First-principles data

At the DFT (r2SCAN) level, FeCo2Ga4 [I4/mmm] shows a Fe 3d electron count per atom (filled states) of 6.9, a band center ε_3d − E$_{F}$ of occupied Fe states of -2.23 eV, a Co 3d electron count per atom (filled states) of 8.0, a band center ε_3d − E$_{F}$ of occupied Co states of -1.93 eV, a Ga 4s electron count per atom (filled states) of 1.1 and a band center ε_4s − E$_{F}$ of occupied Ga states of -7.35 eV.

At the r2SCAN+rVV10 level, K$_{2}$NaScI$_{6}$ [#146] shows a calculated minimum direct band gap with spin-orbit coupling of 2.50 eV.

According to DFT (r2SCAN), Ba2Bi2Si4O13 [C2/c] has a calculated lowest direct bandgap of 4.56 eV and a calculated fundamental gap including spin–orbit effects of 3.93 eV.

At the DFT (r2SCAN) level, La$_{3}$Ni$_{2}$PtSn$_{3}$ [#189] shows a mean Bader effective charge Q$_{B}$ of La of 1.35 e, a mean Bader effective charge Q$_{B}$ of Ni of -0.91 e, a mean Bader effective charge Q$_{B}$ of Pt of -1.42 e and a mean Bader effective charge Q$_{B}$ of Sn of -0.27 e.

At the DFT (r2SCAN) level, Na$_{2}$Y(CO$_{3}$)F$_{3}$ [#61] shows an energy separation ΔE to the next valence band of 0.00 eV.

According to r2SCAN+rVV10, Sr$_{3}$P [#62] has a P-site V$_{zz}$ of -2.59 ×10²¹ V/m² and an EFG asymmetry parameter η at the P site of 0.08.

At the DFT (r2SCAN) level, Fe5Rh3 [Im-3m] shows a logarithmic volume derivative of the magnetic moment of 0.31 and a bulk modulus of elasticity of 206 GPa.

According to DFT (r2SCAN), Ba$_{2}$CaMg [#99] has a colour parameter L* of 80, a CIELAB a* (+ red, − green) of 1, a b* of 8 and a CIELAB chroma C* of 8.